{"compound": "monoclinic Li3Pm2Se6Tm", "space_group": "No. 12", "method": "r2SCAN", "energy separation ΔE to the next valence band [eV]": 0.09}
{"compound": "KLiBaH4", "space_group": "Cmcm", "method": "r2SCAN", "energy separation ΔE to the next valence band [eV]": 0.63}
{"compound": "RbLiThO3", "space_group": "Cmcm", "method": "r2SCAN", "energy separation ΔE to the next valence band [eV]": 0.18}
{"compound": "monoclinic HgKNaSe2", "space_group": "No. 13", "method": "r²SCAN+rVV10", "energy separation ΔE to the next valence band [eV]": 0.18}
{"compound": "monoclinic CsS4SiY", "space_group": "No. 4", "method": "r²SCAN+rVV10", "energy separation ΔE to the next valence band [eV]": 0.01}
{"compound": "rhombohedral BiLiS2", "space_group": "No. 166", "method": "r2SCAN", "energy separation ΔE to the next valence band [eV]": 0.96}
{"compound": "monoclinic Br4F2Rb2Zr", "space_group": "No. 12", "method": "r²SCAN+rVV10", "energy separation ΔE to the next valence band [eV]": 0.31}
{"compound": "orthorhombic AuBr6Rb3", "space_group": "No. 71", "method": "r²SCAN+rVV10", "energy separation ΔE to the next valence band [eV]": 0.00}
{"compound": "triclinic C32H26N2O2S4", "space_group": "No. 2", "method": "r²SCAN+rVV10", "energy separation ΔE to the next valence band [eV]": 0.75}
{"compound": "Sr4MgRe2O12", "space_group": "R-3m", "method": "r2SCAN", "energy separation ΔE to the next valence band [eV]": 0.00}
{"compound": "monoclinic Br8Cd3Cs2", "space_group": "No. 12", "method": "r²SCAN+rVV10", "energy separation ΔE to the next valence band [eV]": 0.08}
{"compound": "cubic Ba2HfO6Sn", "space_group": "No. 225", "method": "r2SCAN", "energy separation ΔE to the next valence band [eV]": 0.00}
{"compound": "orthorhombic AgRbTe", "space_group": "No. 51", "method": "r²SCAN+rVV10", "energy separation ΔE to the next valence band [eV]": 0.45}
{"compound": "C9H14O6", "space_group": "P21", "method": "r²SCAN+rVV10", "energy separation ΔE to the next valence band [eV]": 0.08}
{"compound": "tetragonal AlInSb2", "space_group": "No. 115", "method": "r²SCAN+rVV10", "energy separation ΔE to the next valence band [eV]": 0.00}
{"compound": "Li6AsS5At", "space_group": "P1", "method": "r2SCAN", "energy separation ΔE to the next valence band [eV]": 0.00}
{"compound": "monoclinic C7H4Ag2O6S", "space_group": "No. 15", "method": "r²SCAN+rVV10", "energy separation ΔE to the next valence band [eV]": 0.08}
{"compound": "C9H4Br3N", "space_group": "P21/c", "method": "r²SCAN+rVV10", "energy separation ΔE to the next valence band [eV]": 0.00}
{"compound": "monoclinic O6PdSnSr2", "space_group": "No. 14", "method": "r2SCAN", "energy separation ΔE to the next valence band [eV]": 0.00}
{"compound": "monoclinic Hg3Rb2Te2", "space_group": "No. 12", "method": "r²SCAN+rVV10", "energy separation ΔE to the next valence band [eV]": 0.11}
{"compound": "KYW2O8", "space_group": "C2/c", "method": "r2SCAN", "energy separation ΔE to the next valence band [eV]": 0.02}
{"compound": "tetragonal H8Rb3Re", "space_group": "No. 121", "method": "r2SCAN", "energy separation ΔE to the next valence band [eV]": 2.68}
{"compound": "hexagonal AuGaO2", "space_group": "No. 194", "method": "r2SCAN", "energy separation ΔE to the next valence band [eV]": 0.03}
{"compound": "monoclinic BMgNaO3", "space_group": "No. 15", "method": "r2SCAN", "energy separation ΔE to the next valence band [eV]": 0.00}
{"compound": "rhombohedral O4Pa2Se", "space_group": "No. 166", "method": "r2SCAN", "energy separation ΔE to the next valence band [eV]": 0.00}
{"compound": "hexagonal Al9BCaO18Zr", "space_group": "No. 176", "method": "r2SCAN", "energy separation ΔE to the next valence band [eV]": 0.00}
{"compound": "La3YO6", "space_group": "Ia-3", "method": "r2SCAN", "energy separation ΔE to the next valence band [eV]": 0.12}
{"compound": "Bi6MoO12", "space_group": "R-3", "method": "r2SCAN", "energy separation ΔE to the next valence band [eV]": 0.00}
{"compound": "TlAgThCl6", "space_group": "P-31c", "method": "r²SCAN+rVV10", "energy separation ΔE to the next valence band [eV]": 0.03}
{"compound": "C3H10NBr", "space_group": "P21/m", "method": "r²SCAN+rVV10", "energy separation ΔE to the next valence band [eV]": 0.00}
{"compound": "C17H14BrNO4", "space_group": "P-1", "method": "r²SCAN+rVV10", "energy separation ΔE to the next valence band [eV]": 0.03}
{"compound": "monoclinic BO5TiY", "space_group": "No. 15", "method": "r2SCAN", "energy separation ΔE to the next valence band [eV]": 0.01}